transition state for SiCl3(CH2CH2CH3) + Si(O)(OSiH3)3 → SiCl3(CH2CH2CH2) + Si(OH)(OSiH3)3 in the gas phase, doublet path; second reactant: a molecular model of a non-bridging oxygen, which is an Si-O radical; surface modeled: silica; ωB97X-D3(BJ); imaginary frequency magnitude 335 1/cm; Hirshfeld group charge Q of the atoms originating from the first reactant 0.15 e; net spin population on the first reactant fragment 0.27
the transition state of the gas-phase reaction HF + Si(NH2)3 → H + SiF(NH2)3, doublet path; second reactant: a molecular model of a K centre, which is a threefold Si with an unpaired electron; surface modeled: silicon nitride; ωB97X-D3(BJ); imaginary frequency magnitude 448 1/cm; H–Si distance for the extra bond between the two reactants 1.68 Å; Mayer bond order of the additional H–Si bond between the two reactants 0.57; Hirshfeld group charge Q of the atoms originating from the first reactant -0.16 e; net spin population on the first reactant fragment 0.59